[SOGGA] Ga2ScB3N6 [P-62m] (remark: doubtful): orientationally averaged effective hole mass (harmonic average) = 1.040 m0